DFT results

| Formula | Space group | Case | Functional | Remark | Result |
|---|---|---|---|---|---|
| Rb₂MnBr₄ | Fmmm | +1% uniaxial deformation along [001] | r2SCAN | - | a-axis length 7.518 Å; b lattice parameter 7.523 Å; cell length c 17.16 Å; D_calc 3.733 g/cm³; average nearest-neighbor distance 2.901 Å; shortest center-to-vertex distance in the Br coordination polyhedron 2.659 Å |
| Ti₆AuIn | Pm3̄ | at 1.5 gigapascals | rev-vdW-DF2 | - | atomic volume 16.8 Å³ per atom |
| SnGeSSe3 | P3m1 | +0.8% biaxial strain in the (0001) plane | HSE12s | - | calculated band gap E_g 0.60 eV |
| Ba2SrTa2O8 | R-3m | - | r2SCAN | doubtful | directionally averaged hole effective mass (harmonic mean) 2.797 m0 |